HfSn2S2Se4, sheet by r2SCAN meta-GGA -> a-axis lattice constant 3.761 angstrom, b 19.66 angstrom, z_max − z_min of the atomic positions 3.196 angstrom
Sc2Ru12P7 in P-6, S incorporated on the P sublattice (7-fold site), substitution level 1/14 by r2SCAN meta-GGA -> a-axis lattice constant 9.298 angstrom, c-axis length 3.892 angstrom, mean distance between the dopant and its 7 nearest neighbours 2.403 angstrom, atomic volume change ΔΩ/Ω0 -0.012 %
ordered Hf0.5Zr0.25Ti0.25N in P4/mmm, C incorporated on the N sublattice (next to 4 Hf and 2 Zr), substitution level 1/16 by r2SCAN meta-GGA -> a-axis lattice constant 4.493 angstrom, c-axis length 4.495 angstrom, mean distance between the dopant and its 6 nearest neighbours 2.231 angstrom, atomic volume change ΔΩ/Ω0 0.588 %
Al4As3Sb in P3m1 by r2SCAN meta-GGA -> a-axis lattice constant 4.091 angstrom, c-axis length 26.98 angstrom
SrB2C2, (100) film, approximately 8 Å in thickness, {110}-oriented with respect to the parent tetragonal axes by DFT (PBEsol) -> a-axis lattice constant 4.020 angstrom, b 5.385 angstrom, mean NN distance 1.719 angstrom, z_max − z_min of the atomic positions 7.024 angstrom
Co6BGe2 in P-62m by r2SCAN meta-GGA -> a-axis lattice constant 6.325 angstrom, c-axis length 2.765 angstrom
Ti2TaCo in P4/mmm by r2SCAN meta-GGA -> a-axis lattice constant 2.996 angstrom, c-axis length 6.775 angstrom, mass density 9.165 g/cm3, mean NN distance 2.647 angstrom, avg. distance from Co to its 8 NNs 2.576 angstrom
Sn2Si5 in C2/m, Bi substituting for Si (site 2 of 5), 1 in 30 by r2SCAN meta-GGA -> a-axis lattice constant 7.123 angstrom, b 4.111 angstrom, c-axis length 23.55 angstrom, mean distance between the dopant and its 4 nearest neighbours 2.801 angstrom, atomic volume change ΔΩ/Ω0 1.944 %
Ti5Si3 in I4/mcm by r2SCAN meta-GGA -> a-axis lattice constant 6.539 angstrom, c-axis length 11.45 angstrom
Sn2Si5Ge7 in P1, As substituting for Ge (site 2 of 7), 1 in 14 by r2SCAN meta-GGA -> a-axis lattice constant 4.042 angstrom, b 9.038 angstrom, c-axis length 9.905 angstrom, mean distance between the dopant and its 4 nearest neighbours 2.544 angstrom, atomic volume change ΔΩ/Ω0 0.278 %
famatinite-type Cu3AsSe4, Br incorporated on the Se sublattice, substitution level 1/16 by r2SCAN meta-GGA -> a-axis lattice constant 5.555 angstrom, c-axis length 11.22 angstrom, mean distance between the dopant and its 4 nearest neighbours 2.647 angstrom, atomic volume change ΔΩ/Ω0 0.994 %
WAs2 in C2/m, Ta substituting for W, 25% Ta by r2SCAN meta-GGA -> a-axis lattice constant 9.156 angstrom, b 3.380 angstrom, c-axis length 7.694 angstrom, mean distance between the dopant and its 11 nearest neighbours 2.831 angstrom, atomic volume change ΔΩ/Ω0 1.670 %
Li2Mg2BiAs in P-4m2, Cd incorporated on the Mg sublattice, substitution level 1/8 by r2SCAN meta-GGA -> a-axis lattice constant 4.561 angstrom, c-axis length 6.518 angstrom, mean distance between the dopant and its 10 nearest neighbours 3.062 angstrom, atomic volume change ΔΩ/Ω0 0.579 %
LaYAgZn in P4mm, Zr incorporated on the Y sublattice, substitution level 1/8 by r2SCAN meta-GGA -> a-axis lattice constant 3.640 angstrom, c-axis length 7.468 angstrom, mean distance between the dopant and its 8 nearest neighbours 2.944 angstrom, atomic volume change ΔΩ/Ω0 -1.194 %
Rb2Cu2HfTe4 in C222 by r2SCAN meta-GGA -> a-axis lattice constant 6.208 angstrom, b 14.95 angstrom, c-axis length 6.208 angstrom, mass density 5.688 g/cm3, mean NN distance 2.921 angstrom, avg. distance from Cu to its 4 NNs 2.666 angstrom
ZrNbMo in Imma, W incorporated on the Mo sublattice, doped with 8.33% tungsten by r2SCAN meta-GGA -> a-axis lattice constant 5.365 angstrom, b 5.574 angstrom, c-axis length 7.697 angstrom, mean distance between the dopant and its 6 nearest neighbours 2.722 angstrom, atomic volume change ΔΩ/Ω0 0.059 %